DFT results

Q: What does RPBE ΔSCF on r2SCAN+rVV10 geometries give for a C atom (bonded to 3 H and Al) of intact adsorbed AlMe2Cl on bare C54-TiSi2(001) (coverage 0.64 per nm²) (remark: not checked against measurements; the thin slab distorts; the surface is metastable, as it has a lower form; at best metastable, as a reacted form is lower)?
A: The core-level C 1s binding-energy shift (relative to C bonded to 3 H and Al in gaseous AlMe2Cl, after adding the adsorbate-free surface's work function) is -2.40 eV.

Q: What does detailed balance with unit sticking on rev-vdW-DF2 give for O2 adsorbate on NiSi2(111), Si-terminated (remark: this method missed its lab check on binding energies; some starts fell apart, so it may be short-lived)?
A: The log10 of the desorption rate constant in s⁻¹ (200 °C) is -4.5, the log10 of the desorption rate constant in s⁻¹ (300 °C) is -1.1 and the log10 of the desorption rate constant in s⁻¹ (400 °C) is 1.3.

Task: estimate the scalar-relativistic Hartree-Fock result for an isolated pair of neutral Be and Na atoms (lowest electronic state found, relative to the separate atoms) (remark: not checked against measurements).
Answer: interaction energy (1.2 Å apart) 9.391 eV, interaction energy (1.3 Å apart) 7.487 eV, interaction energy (1.4 Å apart) 6.073 eV, interaction energy (1.5 Å apart) 4.916 eV, interaction energy (1.6 Å apart) 3.967 eV and interaction energy (1.8 Å apart) 2.556 eV

Q: What does PBEsol + Boltzmann transport give for epsilon-Cu3Sn (Pmmn) (with the a axis shorter than b) (remark: the same calculation in r2SCAN missed its lab check)?
A: The electron mean free path at 295 K, as ρλ over the phonon-limited resistivity (along a) is 18.0 nm, the electron mean free path at 295 K, as ρλ over the phonon-limited resistivity (along b) is 15.6 nm, the electron mean free path at 295 K, as ρλ over the phonon-limited resistivity (along c) is 15.3 nm, the current-weighted electron mean free path at 295 K (along a) is 18.8 nm, the current-weighted electron mean free path at 295 K (along b) is 16.3 nm and the current-weighted electron mean free path at 295 K (along c) is 16.1 nm.

Q: What does r2SCAN + Boltzmann transport with a constant relaxation time give for hexagonal CGeV2 (P6_3/mmc, hexagonal) (relaxed using the r2SCAN functional) (remark: this method missed its lab check on Hall coefficients for a constant mean free path; the mean Hall coefficient's sign depends on the scattering that is assumed)?
A: The ordinary weak-field Hall coefficient at 295 K (negative if electron-like) (field along a) is -0.746 ×10⁻¹⁰ m³/C, the ordinary weak-field Hall coefficient at 295 K (negative if electron-like) (field along c) is -0.513 ×10⁻¹⁰ m³/C and the ordinary weak-field Hall coefficient at 295 K (negative if electron-like) (averaged over directions) is -0.668 ×10⁻¹⁰ m³/C.

Task: estimate the LAK on r2SCAN geometries result for an O atom (of a hydroxyl; neighbours Ga at 1.85 Å (which has 4 O), In at 2.22 Å (6 O); H at 0.969 Å; 0.97 Å from the defect) at interstitial H (charge +1; as a hydroxyl; nearest metals Ga at 2.5 Å, In at 2.7 Å, Ga at 2.8 Å, In at 3.1 Å and Ga at 3.2 Å) in amorphous In-Ga-Zn-O (In:Ga:Zn = 1:4:1) (remark: such values missed their lab check; a learned potential made the glass; the sign means little, as η is near 1).
Answer: quadrupole coupling C_Q of ¹⁷O 6.98 MHz and field-gradient asymmetry η 0.99

Task: estimate the GGA-PBEsol result for an isolated Cu atom adsorbed on Ta(110) covered by two pseudomorphic Ti overlayers (remark: the same calculation in r2SCAN+rVV10 missed its lab check on metal adatoms; the added element's arrangement is assumed).
Answer: adsorption energy from the free atom (negative if bound) -3.913 eV

Q: What does HISS give for interstitial silicon (Si(i)) in beta-N4Si3 (net spin moment: 0 μB for charge -2, 1 μB for charge -3) (remark: such values missed their lab check)?
A: The relaxation energy (charge -2, from the geometry of charge -3) is 1.45 eV and the relaxation energy (charge -3, from the geometry of charge -2) is 2.04 eV.